Calculated properties

optB88-vdW//rev-vdW-DF2 run on TiF4* + Al* → TiF3* + AlF* on Al-terminated Al3Ti(110) with an Al precoverage of 17.1 per nm², 1.4 nm² cell (remark: the same calculation in rev-vdW-DF2 missed its lab check on clean surfaces' barriers; a structure isn't fully relaxed; the surface itself rearranges; the clean surface's value is doubtful; the barrier may be too low, as DFT didn't follow the whole path; DFT didn't follow the whole path; it binds differently on the clean surface) finished: change in transition-state energy from the clean surface, with both energies relative to the gas = 1.22 eV
r²SCAN+rVV10//rev-vdW-DF2 run on dissociation of adsorbed SiH3N(CH3)2 into adsorbed N(CH3)2 and SiH3 on the Si-terminated (112) surface of tetragonal WSi2 carrying 12.9 O atoms per nm², 1.24 nm² cell (remark: the same calculation in rev-vdW-DF2 missed its lab check on clean surfaces' barriers; the surface itself rearranges; may include a further rebuilding of the surface; it binds differently on the clean surface) finished: change in transition-state energy from the clean surface, with both energies relative to the gas = 1.09 eV